DFT results

2H-Au, hcp (A3) input geometry / GGA-PBEsol / density of states within about 0.2 eV of the Fermi level: 0.298 states/eV per atom / mean Fermi velocity: 12.91 10⁵ m/s